Calculated properties

Q: What does DFT-PBEsol give for a sheet of Bi6Sb2Se7S5 (remark: doubtful)?
A: The ionization potential is 5.87 eV.

Task: estimate the DFT (LDA) result for the (001) surface of monoclinic ZrO₂ (t_film = 10.6 Å).
Answer: ionization potential 7.47 eV

Task: estimate the DFT-PBE result for the (110) surface of rock-salt SrTe in Fm-3m (18.7 Å film).
Answer: ionization potential 4.14 eV

Task: estimate the DFT-PBE result for the (001) surface of SnGeSi in C2/m, #12 (16.0 Å thick hydrogen-passivated film).
Answer: ionization potential 4.44 eV

Q: What does PBE+D4 give for the (010) surface of In₃AsSb₂ in Imm2, #44 (t_film = 6.8 Å)?
A: The ionization potential is 4.71 eV.

Task: estimate the DFT-PBE result for the (111) surface of fluorite CdF2 in Fm-3m (19.0 Å film).
Answer: ionization potential 8.26 eV
In the lab, CdF2 (Fm-3m) shows an ionisation energy of 11.7 eV (photoemission threshold, Ar-sputtered and annealed surface, UPS).

Task: estimate the DFT-HSE06 result for the (101̄0) surface of ordered Sc₀.₅Al₀.₅N in R3̄m, #166 (t_film = 3.5 Å).
Answer: ionization potential 4.73 eV

Task: estimate the RPBE result for the (112̄0) surface of ordered Sn₀.₂₅Ge₀.₇₅ in R3m, #160 (12.7 Å thick hydrogen-passivated film).
Answer: ionization potential 4.32 eV

Task: estimate the r²SCAN+D4 result for the (112̄0) surface of ordered In₀.₅Ga₀.₅As in P3m1, #156 (t_film = 8.4 Å).
Answer: ionization potential 5.36 eV

Q: What does PBE+D3(BJ) give for a 2D slab of TiHf₂S₆ in C2/m, #12 (layer count 2)?
A: The ionization potential is 6.10 eV.

Task: estimate the DFT-PBE result for the (110) surface of ordered Ge₀.₅Si₀.₅O₂ in C222₁, #20 (t_film = 15.2 Å).
Answer: ionization potential 8.22 eV

Task: estimate the DFT (LDA) result for a sheet of TiSSe in P63mc (1 layer) (remark: doubtful).
Answer: ionization potential 6.43 eV

Q: What does DFT-PBEsol give for the (0001) surface of β-Si₃N₄ (t_film = 5.8 Å)?
A: The ionization potential is 6.23 eV.

Q: What does HSEsol give for a 2D slab of GaAl₅Se₃S₃ (remark: doubtful)?
A: The ionization potential is 6.44 eV.

Task: estimate the HSE06@PBE result for a 2D slab of GaIn₄AlTe₃Se₃ (remark: doubtful).
Answer: ionization potential 5.86 eV

Q: What does DFT-HSE06 give for a neutral In vacancy (site 4 of 5) in a sheet of In5GaSe6 (36-atom cell)?
A: The ionization potential is 6.05 eV.

Q: What does HSE06@PBE give for Cl substituting for O (site 3 of 3) in a sheet of SbAsO4 (1 in 16) (remark: doubtful)?
A: The ionization potential is 6.13 eV.

Task: estimate the PBE+D3 result for a 2D slab of PbF₄ in I4/mmm, #139 (layer count 2).
Answer: ionization potential 10.63 eV

Q: What does PBE0@PBE give for the (001) surface of ZnMg₂O₃ in I4/mmm, #139 (t_film = 12.7 Å)?
A: The ionization potential is 6.41 eV.

Q: What does DFT-PBEsol give for the (110) surface of c-BN (t_film = 10.3 Å)?
A: The ionization potential is 6.65 eV.

Task: estimate the DFT-PBEsol result for the (010) surface of ordered In₀.₂₅Ga₀.₅Al₀.₂₅P in Cm, #8 (t_film = 5.9 Å).
Answer: ionization potential 5.63 eV

Q: What does DFT-PBE give for a film with its surfaces parallel to the (110) planes of InP (approximately 13 Å thick, with Sb on the outermost P sites)?
A: The ionization potential is 4.28 eV.

Task: estimate the vdW-DF-cx result for the (100) surface of SiGe in Pmma (4.0 Å film, hydrogen-capped).
Answer: ionization potential 5.08 eV

Q: What does PBE0@PBE give for the (101̄0) surface of MgKSb in P6₃mc, #186 (t_film = 4.2 Å)?
A: The ionization potential is 4.26 eV.